With r2SCAN meta-GGA, we obtain for Cs$_{4}$HF$_{2}$Br (Pmmm, no. 47) (remark: doubtful: the cell and its end members may not have kept one structure) an E$_{mix}$ (ref. Cs$_{4}$H$_{3}$Br and Cs$_{4}$F$_{3}$Br, both Pmmm) of 22.31 meV per atom.
With rMS-RPBEl, we obtain for Cs$_{4}$H$_{2}$FBr (Pmmm, no. 47) (remark: doubtful: it includes the strain energy of another functional's geometry) an E$_{mix}$ (ref. Cs$_{4}$H$_{3}$Br and Cs$_{4}$F$_{3}$Br, both Pmmm) of -5.646 meV per atom.